Relaxed structures from a DFT study of Zn on Al's site next to Zr on Al's site in Al2O3 (R-3c)

They can include metastable forms and reference structures, such as a clean host or a free molecule. Learned potentials proposed many of the starting structures, and made any amorphous part.

A periodic cell (Al74O114ZnZr, charge +1, net moment 1 μB), relaxed in HSE06:
190
Lattice="4.7529 10.9763 -4.3267 7.1293 -9.6043 -4.3267 -11.8822 -1.372 -4.3267" pbc="T T T"
O -0.737 -1.491 -11.893
O 1.605 0.076 -11.896
O -0.922 1.377 -11.885
Al -0.019 -0.011 -11.051
Al 0.003 -2.745 -10.576
Al -2.375 1.38 -10.568
Al 2.368 1.356 -10.555
O -1.654 -5.361 -9.745
O -3.833 -4.11 -9.739
O 0.921 -4.12 -9.741
O 3.102 -2.855 -9.735
O -1.649 -2.85 -9.746
O -4.026 -1.258 -9.734
O 0.721 -1.265 -9.728
O 5.472 -1.274 -9.725
O -1.461 0.003 -9.725
O 3.29 -0.013 -9.713
O -4.024 1.258 -9.734
O 0.725 1.258 -9.733
O 5.476 1.258 -9.74
O -1.644 2.86 -9.729
O 3.11 2.857 -9.749
O -3.831 4.119 -9.745
O 0.918 4.109 -9.736
O -1.655 5.379 -9.733
Al -4.761 -5.472 -8.887
Al 0.001 -5.499 -8.902
Al -2.378 -1.376 -8.906
Al 2.372 -1.381 -8.888
Al 7.125 -1.375 -8.891
Al -4.743 2.748 -8.918
Al 0.002 2.743 -8.891
Al 4.754 2.749 -8.895
Al -2.392 6.856 -8.892
Al -4.756 -8.225 -8.396
Al -2.368 -4.117 -8.414
Al 2.375 -4.121 -8.416
Al -4.75 -0.003 -8.432
Al 0.007 0 -8.417
Al 4.747 -0.004 -8.402
Al 9.506 0.005 -8.407
Al -2.368 4.124 -8.418
Al 2.38 4.121 -8.409
Al -4.765 8.21 -8.414
Zn -0.03 -8.206 -8.147
O -1.013 -9.727 -7.558
O -3.097 -8.345 -7.583
O -5.485 -6.746 -7.565
O -0.821 -6.608 -7.561
O -3.32 -5.473 -7.57
O 1.455 -5.5 -7.581
O -5.497 -4.23 -7.574
O -0.721 -4.189 -7.582
O 4.029 -4.229 -7.574
O -3.096 -2.634 -7.591
O 1.657 -2.635 -7.574
O 6.4 -2.63 -7.57
O -5.667 -1.377 -7.564
O -0.915 -1.367 -7.573
O 3.831 -1.375 -7.566
O 8.578 -1.362 -7.574
O 1.646 -0.114 -7.571
O 6.399 -0.109 -7.573
O -5.471 1.474 -7.563
O -0.713 1.486 -7.571
O 4.027 1.486 -7.574
O 8.783 1.484 -7.561
O 1.463 2.744 -7.573
O 6.208 2.743 -7.571
O -3.292 2.759 -7.594
O -5.473 4.022 -7.594
O -0.72 4.002 -7.567
O 4.027 4.004 -7.571
O 8.782 4.008 -7.555
O -7.86 5.602 -7.579
O -3.106 5.595 -7.571
O 1.646 5.596 -7.561
O -0.932 6.833 -7.562
O -5.683 6.856 -7.573
O -3.113 8.097 -7.571
O -3.115 -0.102 -7.542
Al -4.745 -2.779 -6.754
Al -7.147 1.391 -6.769
Al -7.135 -6.856 -6.729
Al -2.411 -6.842 -6.716
Al 2.406 -6.816 -6.686
Al 0.019 -2.745 -6.735
Al 4.751 -2.744 -6.734
Al 9.507 -2.704 -6.736
Al -2.345 1.408 -6.748
Al 2.382 1.368 -6.744
Al 7.132 1.373 -6.737
Al -4.752 5.509 -6.732
Al 0.003 5.477 -6.722
Al 4.753 5.492 -6.74
Al -2.397 9.564 -6.702
Al -7.203 -1.435 -6.31
Al -2.313 -1.388 -6.284
Al 2.379 -1.376 -6.254
Al 7.124 -1.371 -6.25
Al 4.755 2.746 -6.256
Al -4.769 2.824 -6.303
Al -9.573 2.861 -6.295
Al 2.373 6.859 -6.253
Al 7.126 6.855 -6.254
Al 2.406 -9.591 -6.181
Al -4.767 -5.501 -6.246
Al -0.019 -5.47 -6.249
Al 4.768 -5.477 -6.244
Al 0.024 2.749 -6.247
Al -2.38 6.843 -6.243
O -8.786 1.334 -5.594
O -6.604 0.079 -5.515
O -6.425 2.639 -5.475
O 3.126 -8.108 -5.361
O 5.678 -6.855 -5.395
O 0.917 -6.849 -5.408
O -1.66 -5.592 -5.387
O 3.115 -5.592 -5.402
O 7.841 -5.578 -5.41
O -8.786 -4.012 -5.412
O -4.035 -4.039 -5.399
O 0.734 -4.005 -5.412
O 5.479 -3.996 -5.407
O -1.441 -2.75 -5.41
O -6.206 -2.737 -5.405
O 3.296 -2.746 -5.41
O -3.943 -1.609 -5.435
O -8.819 -1.51 -5.422
O 0.73 -1.484 -5.414
O 5.478 -1.48 -5.408
O -1.655 0.122 -5.403
O 3.103 0.108 -5.426
O 0.927 1.373 -5.4
O 5.679 1.374 -5.415
O -3.756 1.528 -5.44
O -1.605 2.649 -5.396
O 3.101 2.634 -5.416
O -4.021 4.247 -5.414
O 0.746 4.222 -5.391
O 5.483 4.226 -5.409
O -1.448 5.481 -5.403
O 3.304 5.497 -5.421
O 0.725 6.748 -5.408
O 5.478 6.749 -5.413
O 3.099 8.341 -5.41
O 0.926 9.603 -5.399
Zr -4.818 0.026 -4.708
Al -2.372 -4.117 -4.565
Al 2.375 -4.116 -4.567
Al 0.008 -0.011 -4.565
Al 4.751 0.006 -4.595
Al -2.372 4.121 -4.564
Al 2.406 4.13 -4.6
Al 4.742 8.228 -4.568
Al 4.768 -8.23 -4.545
Al -9.554 -0.073 -4.52
Al 2.383 -6.862 -4.066
Al -4.753 -2.827 -4.065
Al -0.001 -2.75 -4.092
Al 4.741 -2.749 -4.096
Al -2.305 1.407 -4.055
Al 2.375 1.351 -4.112
Al -0.006 5.494 -4.087
Al 4.758 5.502 -4.1
O 1.642 -2.865 -3.251
O 4.004 -1.271 -3.257
O 1.454 -0.007 -3.25
O 4.01 1.257 -3.296
O 3.816 4.137 -3.27
O 1.646 5.402 -3.259
O 1.649 -5.378 -3.245
O -0.922 -4.114 -3.247
O 3.828 -4.115 -3.247
O -3.105 -2.862 -3.242
O -5.484 -1.321 -3.205
O -0.721 -1.262 -3.248
O -3.222 0.014 -3.209
O -0.695 1.267 -3.23
O 1.669 2.84 -3.205
O -3.08 2.867 -3.232
O -0.904 4.118 -3.234
O -5.37 1.272 -3.13
Al -2.356 -1.383 -2.391
Al 2.343 -1.391 -2.407
Al -0.008 2.745 -2.365
Al -0.002 -0.006 -1.916
O 0.906 -1.388 -1.088
O -1.638 -0.114 -1.064
O 0.712 1.477 -1.063

A periodic cell (Al74O114ZnZr), relaxed in HSE06:
190
Lattice="4.7529 10.9763 -4.3267 7.1293 -9.6043 -4.3267 -11.8822 -1.372 -4.3267" pbc="T T T"
O -0.734 -1.486 -11.901
O 1.65 0.114 -11.898
O -0.914 1.373 -11.899
Al 0 -0.007 -11.074
Al -0.004 -2.752 -10.584
Al -2.378 1.376 -10.582
Al 2.376 1.372 -10.586
O 0.716 -1.27 -9.761
O 5.494 1.256 -9.761
O 0.918 4.131 -9.761
O -1.651 -5.372 -9.729
O -3.833 -4.11 -9.733
O 0.916 -4.121 -9.734
O -1.65 -2.857 -9.739
O 3.101 -2.865 -9.742
O -4.021 -1.263 -9.745
O 5.489 -1.265 -9.744
O -1.464 -0.005 -9.744
O 3.293 0 -9.724
O -4.016 1.261 -9.731
O 0.73 1.264 -9.724
O -1.656 2.863 -9.742
O 3.106 2.852 -9.724
O -3.828 4.119 -9.729
O -1.651 5.383 -9.734
Al -4.756 -5.48 -8.889
Al -0.004 -5.491 -8.895
Al -2.39 -1.385 -8.896
Al 2.364 -1.404 -8.917
Al 7.147 -1.377 -8.896
Al -4.734 2.747 -8.879
Al 4.787 2.75 -8.917
Al -0.022 2.771 -8.917
Al -2.378 6.866 -8.895
Al -0.057 -0.014 -8.451
Al 4.793 -0.042 -8.451
Al 2.392 4.173 -8.451
Al -4.752 -8.223 -8.413
Al -2.377 -4.119 -8.417
Al 2.37 -4.138 -8.414
Al -4.753 -0.003 -8.411
Al 9.508 0.001 -8.417
Al -2.393 4.132 -8.414
Al -4.762 8.229 -8.413
O -0.924 -9.604 -7.571
O -3.103 -8.346 -7.571
O -0.731 -6.755 -7.572
O -5.484 -6.746 -7.566
O -3.297 -5.481 -7.574
O 1.451 -5.499 -7.571
O -5.481 -4.232 -7.569
O -0.73 -4.234 -7.574
O 4.018 -4.227 -7.569
O 1.644 -2.68 -7.566
O -3.1 -2.639 -7.574
O 6.404 -2.631 -7.576
O -5.631 -1.4 -7.578
O -0.937 -1.381 -7.581
O 3.827 -1.392 -7.593
O 8.588 -1.365 -7.574
O 1.574 -0.241 -7.621
O -3.105 -0.115 -7.576
O 6.417 -0.121 -7.581
O -5.461 1.493 -7.568
O -0.744 1.498 -7.593
O 4.175 1.484 -7.621
O 8.785 1.486 -7.574
O -3.294 2.751 -7.569
O 6.251 2.765 -7.566
O 1.38 2.874 -7.621
O -5.476 4.009 -7.564
O -0.767 4.032 -7.566
O 4.044 4.011 -7.593
O 8.79 4.007 -7.571
O -7.853 5.603 -7.569
O -3.113 5.609 -7.571
O 1.648 5.618 -7.581
O -5.675 6.856 -7.566
O -0.927 6.865 -7.574
O -3.109 8.127 -7.572
Al -7.126 -6.857 -6.728
Al -2.384 -6.857 -6.747
Al 2.377 -6.864 -6.728
Al -4.741 -2.752 -6.732
Al -0.017 -2.752 -6.732
Al 4.766 -2.751 -6.73
Al 9.506 -2.73 -6.731
Al -7.107 1.385 -6.722
Al -2.389 1.364 -6.73
Zr 2.376 1.372 -6.705
Al 7.144 1.362 -6.732
Al -4.758 5.49 -6.728
Al 0.001 5.507 -6.732
Al 4.752 5.503 -6.73
Al -2.371 9.609 -6.747
Al 2.385 -9.603 -6.257
Al -4.759 -5.481 -6.257
Al 0.003 -5.488 -6.256
Al -2.38 -1.37 -6.25
Al 7.129 -1.376 -6.25
Al -2.379 6.858 -6.256
Al 2.379 6.862 -6.25
Al 4.747 -5.485 -6.244
Al 2.374 -1.483 -6.241
Al -7.107 -1.368 -6.238
Al -4.748 2.748 -6.244
Al -9.521 2.763 -6.239
Al -0.096 2.802 -6.241
Al 4.85 2.799 -6.241
Al 7.129 6.854 -6.244
O 3.11 -8.122 -5.407
O 0.93 -6.858 -5.415
O 5.671 -6.856 -5.403
O -1.649 -5.59 -5.417
O 3.104 -5.605 -5.402
O 7.847 -5.586 -5.378
O -8.781 -4.009 -5.403
O -4.026 -4.003 -5.412
O 0.723 -4.013 -5.404
O 5.483 -4.007 -5.407
O 3.306 -2.791 -5.403
O -6.204 -2.745 -5.403
O -1.46 -2.747 -5.418
O -8.781 -1.482 -5.416
O -4.02 -1.486 -5.406
O 0.717 -1.497 -5.415
O 5.485 -1.495 -5.409
O 3.148 -0.035 -5.416
O -6.385 0.113 -5.378
O -1.661 0.113 -5.409
O -8.585 1.369 -5.416
O -3.836 1.371 -5.407
O 0.771 1.407 -5.417
O 5.69 1.37 -5.415
O -6.397 2.633 -5.403
O -1.694 2.649 -5.403
O 3.209 2.744 -5.416
O -4.03 4.23 -5.402
O 0.721 4.243 -5.415
O 5.517 4.259 -5.403
O -1.461 5.496 -5.404
O 3.304 5.498 -5.409
O 0.727 6.754 -5.418
O 5.481 6.753 -5.407
O 3.099 8.341 -5.406
O 0.922 9.604 -5.412
Al 4.758 -8.234 -4.569
Al -2.381 -4.098 -4.569
Al 2.368 -4.134 -4.552
Al -9.506 0 -4.573
Al -4.745 -0.002 -4.563
Al -2.389 4.132 -4.552
Al 4.747 8.227 -4.563
Al -0.014 -0.004 -4.542
Al 4.763 -0.01 -4.542
Al 2.379 4.131 -4.542
Al 2.398 -6.854 -4.087
Al 4.752 -2.751 -4.081
Al -4.755 -2.743 -4.09
Al -0.003 -2.742 -4.085
Al -7.123 1.367 -4.086
Al -2.382 1.376 -4.081
Al 0.002 5.49 -4.085
Al 4.759 5.491 -4.081
Zn 2.376 1.372 -3.782
O -0.774 -1.284 -3.251
O 1.651 5.428 -3.251
O 1.652 -5.382 -3.242
O -0.924 -4.114 -3.249
O 3.832 -4.122 -3.238
O -3.112 -2.856 -3.248
O 1.646 -2.877 -3.242
O -5.476 -1.264 -3.248
O 4.033 -1.276 -3.227
O 1.358 -0.13 -3.207
O -3.302 0.002 -3.243
O 4.186 1.242 -3.207
O -5.477 1.262 -3.239
O -0.746 1.261 -3.227
O -3.111 2.859 -3.238
O 1.584 3.005 -3.207
O -0.939 4.129 -3.242
O 3.841 4.132 -3.227
Al -2.389 -1.378 -2.405
Al 2.376 -1.398 -2.396
Al -0.023 2.758 -2.396
Al -0.008 -0.022 -1.912
O 0.914 -1.387 -1.052
O -1.652 -0.116 -1.076
O 0.73 1.485 -1.09

A periodic cell (Al74O114ZnZr, charge -1, net moment 1 μB), relaxed in HSE06:
190
Lattice="4.7529 10.9763 -4.3267 7.1293 -9.6043 -4.3267 -11.8822 -1.372 -4.3267" pbc="T T T"
O -0.732 -1.488 -11.879
O 1.649 0.113 -11.887
O -0.92 1.373 -11.892
Al -0.001 -0.001 -11.05
Al 0.003 -2.746 -10.568
Al -2.377 1.373 -10.575
Al 2.379 1.374 -10.577
O -4.021 -1.264 -9.752
O 3.112 2.861 -9.755
O 0.918 4.126 -9.761
O -1.653 -5.371 -9.735
O -3.833 -4.106 -9.73
O 0.918 -4.124 -9.737
O -1.647 -2.852 -9.729
O 3.104 -2.856 -9.747
O 0.725 -1.26 -9.731
O 5.481 -1.258 -9.738
O -1.453 0.002 -9.735
O 3.294 -0.001 -9.735
O -4.024 1.264 -9.742
O 0.728 1.257 -9.742
O 5.482 1.257 -9.739
O -1.644 2.86 -9.739
O -3.826 4.113 -9.733
O -1.65 5.38 -9.736
Al -4.752 -5.481 -8.888
Al -0.006 -5.489 -8.894
Al -2.382 -1.362 -8.899
Al 2.372 -1.377 -8.896
Al 7.128 -1.364 -8.892
Al -4.749 2.741 -8.892
Al 0.018 2.749 -8.921
Al 4.752 2.74 -8.9
Al -2.376 6.86 -8.89
Al -4.75 -8.226 -8.403
Al -2.376 -4.116 -8.418
Al 2.379 -4.127 -8.424
Al -4.772 -0.01 -8.422
Al 0.002 0.008 -8.405
Al 4.75 0 -8.416
Al 9.508 0 -8.404
Al -2.379 4.122 -8.424
Al 2.389 4.129 -8.43
Al -4.76 8.231 -8.393
O -0.922 -9.604 -7.567
O -3.102 -8.344 -7.569
O -0.732 -6.753 -7.577
O -5.48 -6.746 -7.562
O -3.296 -5.481 -7.575
O 1.453 -5.498 -7.581
O -5.481 -4.235 -7.572
O -0.728 -4.237 -7.578
O 4.023 -4.226 -7.575
O 1.661 -2.655 -7.61
O -3.101 -2.639 -7.571
O 6.406 -2.628 -7.576
O -5.637 -1.405 -7.58
O -0.919 -1.369 -7.556
O 3.844 -1.394 -7.597
O 8.581 -1.361 -7.566
O -3.129 -0.115 -7.614
O 1.642 -0.11 -7.557
O 6.399 -0.111 -7.578
O -5.468 1.496 -7.576
O -0.755 1.495 -7.584
O 4.04 1.491 -7.595
O 8.78 1.485 -7.569
O 6.22 2.741 -7.576
O -3.3 2.758 -7.577
O 1.458 2.779 -7.646
O -5.483 4.01 -7.57
O -0.733 4.039 -7.589
O 4.05 4.024 -7.612
O 8.78 4.003 -7.568
O -7.853 5.598 -7.563
O -3.103 5.6 -7.575
O 1.649 5.61 -7.582
O -5.672 6.855 -7.552
O -0.925 6.87 -7.576
O -3.106 8.117 -7.564
Al -7.127 -6.861 -6.734
Al -2.383 -6.859 -6.739
Al 2.371 -6.86 -6.728
Al -4.755 -2.756 -6.733
Al 0.02 -2.778 -6.737
Al 4.768 -2.754 -6.733
Al 9.505 -2.73 -6.732
Al -7.109 1.382 -6.723
Al -2.424 1.369 -6.745
Al 2.418 1.427 -6.691
Al 7.134 1.367 -6.731
Al -4.75 5.491 -6.73
Al 0.005 5.525 -6.732
Al 4.754 5.481 -6.73
Al -2.376 9.604 -6.73
Al -4.757 -5.486 -6.255
Al -0.004 -5.517 -6.251
Al -2.405 -1.398 -6.268
Al 2.428 -1.403 -6.277
Al -9.522 2.76 -6.259
Al -4.77 2.765 -6.252
Al -0.027 2.841 -6.322
Al 4.782 2.758 -6.262
Al 2.374 -9.602 -6.249
Al 4.745 -5.482 -6.247
Al -7.103 -1.367 -6.244
Al 7.126 -1.37 -6.249
Al 7.126 6.84 -6.249
Al -2.381 6.865 -6.249
Al 2.381 6.859 -6.244
O 0.975 1.595 -5.565
O 0.831 -1.704 -5.451
O -1.886 0.124 -5.452
O 3.126 0.073 -5.47
O 3.169 2.718 -5.488
O 3.112 -8.123 -5.406
O 0.929 -6.879 -5.418
O 5.664 -6.834 -5.378
O -1.657 -5.599 -5.42
O 3.104 -5.606 -5.405
O 7.85 -5.583 -5.38
O 0.722 -4.088 -5.394
O -8.775 -4.025 -5.397
O -4.027 -4.007 -5.412
O 5.491 -4.006 -5.41
O -6.211 -2.754 -5.406
O -1.454 -2.751 -5.409
O 3.324 -2.776 -5.418
O -8.751 -1.498 -5.376
O -4.046 -1.497 -5.408
O 5.483 -1.486 -5.412
O -6.387 0.116 -5.377
O -8.589 1.367 -5.418
O -3.893 1.419 -5.396
O 5.686 1.368 -5.419
O -6.414 2.64 -5.411
O -1.653 2.641 -5.413
O -4.023 4.238 -5.413
O 5.499 4.237 -5.413
O 0.721 4.28 -5.43
O -1.46 5.5 -5.411
O 3.301 5.492 -5.408
O 5.48 6.743 -5.401
O 0.723 6.772 -5.418
O 3.091 8.33 -5.38
O 0.918 9.609 -5.405
Zr 0.068 0.09 -4.697
Al 4.758 -8.231 -4.564
Al -2.38 -4.114 -4.566
Al 2.375 -4.127 -4.567
Al -9.502 -0.005 -4.569
Al -4.75 0.004 -4.564
Al 4.728 0.006 -4.572
Al -2.372 4.126 -4.564
Al 2.376 4.089 -4.587
Al 4.747 8.216 -4.549
Al 2.381 -6.867 -4.087
Al 0.007 -2.786 -4.076
Al -4.756 -2.738 -4.091
Al 4.753 -2.746 -4.093
Al -7.128 1.365 -4.086
Al -2.42 1.388 -4.079
Al 0.012 5.495 -4.088
Al 4.746 5.48 -4.088
Zn 2.42 1.393 -3.872
O 1.653 5.427 -3.251
O 1.658 -5.394 -3.235
O -0.926 -4.131 -3.239
O 3.839 -4.125 -3.246
O -3.112 -2.858 -3.244
O 1.656 -2.894 -3.227
O -5.484 -1.264 -3.241
O -0.753 -1.335 -3.187
O 4.031 -1.274 -3.241
O -3.315 -0.001 -3.234
O 4.196 1.242 -3.201
O -5.487 1.262 -3.231
O -3.121 2.872 -3.243
O 1.575 2.995 -3.213
O -0.937 4.137 -3.241
O 3.833 4.113 -3.244
O 1.456 -0.107 -3.079
O -0.821 1.311 -3.141
Al -2.388 -1.382 -2.39
Al 2.408 -1.421 -2.361
Al -0.025 2.772 -2.375
Al 0.011 -0.028 -1.881
O -1.649 -0.123 -1.057
O 0.725 1.491 -1.062
O 0.921 -1.401 -1.017

A periodic cell (Al74O114ZnZr, charge +1, net moment 1 μB), relaxed in DD-r2SCAN (32.2% exact exchange):
190
Lattice="4.7188 10.8976 -4.2966 7.0782 -9.5354 -4.2966 -11.797 -1.3622 -4.2966" pbc="T T T"
O -0.733 -1.482 -11.809
O 1.591 0.067 -11.808
O -0.913 1.366 -11.804
Al -0.022 -0.013 -10.971
Al 0.002 -2.728 -10.502
Al 2.352 1.344 -10.474
Al -2.358 1.369 -10.496
O -1.645 -5.329 -9.681
O -3.808 -4.081 -9.672
O 0.912 -4.093 -9.673
O -1.637 -2.831 -9.678
O 3.078 -2.834 -9.668
O 0.715 -1.259 -9.659
O 5.432 -1.265 -9.657
O -3.998 -1.25 -9.665
O -1.453 0.002 -9.657
O -3.995 1.25 -9.667
O 0.719 1.248 -9.663
O 5.437 1.249 -9.673
O -1.632 2.838 -9.663
O 3.089 2.834 -9.68
O -3.804 4.09 -9.678
O 0.911 4.078 -9.67
O -1.644 5.341 -9.666
O 3.266 -0.015 -9.641
Al -4.708 2.729 -8.855
Al -0.002 -5.465 -8.842
Al -4.728 -5.433 -8.825
Al -2.361 -1.369 -8.843
Al 2.353 -1.373 -8.823
Al 7.074 -1.363 -8.828
Al 0.001 2.723 -8.829
Al 4.72 2.729 -8.83
Al -2.374 6.806 -8.829
Al -2.352 -4.091 -8.358
Al 2.357 -4.093 -8.358
Al -4.715 -0.005 -8.376
Al 0.006 -0.001 -8.357
Al -2.351 4.095 -8.362
Al 2.363 4.09 -8.351
Al -4.732 8.144 -8.355
Al -4.722 -8.166 -8.344
Al 4.712 -0.005 -8.343
Al 9.438 0.005 -8.35
Zn -0.016 -8.154 -8.065
O -1.008 -9.659 -7.499
O -3.077 -8.288 -7.529
O -5.446 -6.699 -7.514
O -0.818 -6.568 -7.514
O 1.444 -5.464 -7.528
O -3.296 -5.435 -7.518
O -5.459 -4.199 -7.521
O -0.716 -4.162 -7.53
O 3.998 -4.197 -7.52
O -3.074 -2.618 -7.54
O 1.644 -2.618 -7.52
O 6.352 -2.61 -7.517
O -5.628 -1.362 -7.505
O -0.908 -1.359 -7.52
O 3.804 -1.365 -7.511
O 8.515 -1.35 -7.52
O -3.094 -0.102 -7.487
O 1.633 -0.114 -7.517
O 6.352 -0.107 -7.519
O -5.425 1.46 -7.507
O -0.709 1.474 -7.52
O 3.998 1.474 -7.52
O 8.72 1.472 -7.508
O -3.267 2.74 -7.543
O 1.453 2.723 -7.521
O 6.164 2.723 -7.517
O -5.436 3.992 -7.54
O -0.716 3.974 -7.518
O 3.998 3.975 -7.519
O 8.72 3.98 -7.503
O -7.805 5.559 -7.526
O -3.086 5.554 -7.52
O 1.634 5.555 -7.51
O -5.643 6.804 -7.52
O -0.925 6.783 -7.51
O -3.091 8.038 -7.518
Al -7.084 -6.807 -6.682
Al -2.394 -6.795 -6.669
Al -4.71 -2.761 -6.705
Al 0.019 -2.729 -6.688
Al 4.715 -2.724 -6.685
Al 9.438 -2.683 -6.689
Al -7.081 1.384 -6.722
Al -2.327 1.399 -6.701
Al 2.363 1.357 -6.693
Al 7.081 1.363 -6.69
Al 0.003 5.437 -6.676
Al -4.719 5.468 -6.684
Al 4.718 5.451 -6.691
Al -2.379 9.493 -6.653
Al 2.392 -6.768 -6.638
Al -7.154 -1.421 -6.261
Al -9.515 2.843 -6.269
Al -4.732 2.806 -6.258
Al -4.732 -5.464 -6.205
Al -0.019 -5.434 -6.209
Al 4.736 -5.438 -6.202
Al -2.295 -1.382 -6.241
Al 2.362 -1.365 -6.209
Al 7.07 -1.361 -6.207
Al 0.023 2.73 -6.206
Al 4.719 2.726 -6.212
Al -2.364 6.794 -6.2
Al 2.356 6.808 -6.209
Al 7.074 6.805 -6.212
Al 2.391 -9.522 -6.14
O -6.567 0.082 -5.466
O -8.727 1.328 -5.533
O 0.91 -6.803 -5.372
O 5.64 -6.807 -5.361
O -1.647 -5.554 -5.351
O 3.094 -5.552 -5.364
O 7.785 -5.536 -5.374
O -8.722 -3.984 -5.374
O -4.007 -4.015 -5.361
O 0.729 -3.979 -5.376
O 5.44 -3.967 -5.369
O -6.162 -2.716 -5.366
O -1.43 -2.734 -5.373
O 3.271 -2.725 -5.37
O -3.909 -1.607 -5.397
O -8.758 -1.498 -5.38
O 0.725 -1.475 -5.376
O 5.438 -1.467 -5.368
O -1.643 0.12 -5.366
O 3.08 0.109 -5.384
O 0.918 1.362 -5.366
O 5.635 1.365 -5.373
O -3.724 1.525 -5.402
O -6.377 2.615 -5.434
O -1.591 2.632 -5.359
O 3.079 2.615 -5.38
O -3.991 4.217 -5.376
O 0.736 4.197 -5.363
O 5.444 4.192 -5.369
O -1.441 5.444 -5.366
O 3.278 5.453 -5.382
O 0.718 6.703 -5.373
O 5.439 6.699 -5.375
O 3.077 8.279 -5.372
O 0.92 9.534 -5.361
O 3.106 -8.051 -5.322
Zr -4.779 0.024 -4.684
Al 4.713 0.008 -4.559
Al 2.377 4.094 -4.567
Al 4.736 -8.171 -4.514
Al -2.355 -4.09 -4.533
Al 2.358 -4.087 -4.534
Al -9.494 -0.088 -4.468
Al 0.009 -0.011 -4.534
Al -2.355 4.092 -4.531
Al 4.707 8.168 -4.535
Al -0.001 -2.732 -4.065
Al 4.706 -2.728 -4.067
Al 2.35 1.354 -4.079
Al -0.009 5.458 -4.063
Al 4.721 5.46 -4.072
Al 2.367 -6.813 -4.039
Al -4.717 -2.81 -4.036
Al -2.286 1.399 -4.028
O 3.974 1.257 -3.262
O 1.637 -5.342 -3.223
O -0.915 -4.086 -3.224
O 3.801 -4.085 -3.225
O -3.082 -2.843 -3.219
O 1.63 -2.844 -3.228
O -5.444 -1.314 -3.183
O -0.715 -1.255 -3.225
O 3.974 -1.258 -3.231
O -3.194 0.012 -3.188
O 1.444 -0.005 -3.227
O -0.69 1.258 -3.208
O -3.056 2.847 -3.209
O 1.651 2.836 -3.195
O -0.899 4.093 -3.213
O 3.789 4.103 -3.241
O 1.631 5.372 -3.242
O -5.321 1.263 -3.107
Al -2.337 -1.375 -2.374
Al 2.325 -1.38 -2.39
Al -0.001 2.729 -2.361
Al -0.001 -0.004 -1.905
O 0.898 -1.379 -1.08
O -1.624 -0.113 -1.057
O 0.715 1.467 -1.059
